[DFT (PBEsol)] Mg₄BiSbAs₂O₁₂ in #38 (remark: doubtful: the cell and its end members may not have kept one structure): enthalpy of mixing ΔH_mix from the Cmcm end members Mg₂BiAsO₆ and Mg₂SbAsO₆ = -1.955 meV/atom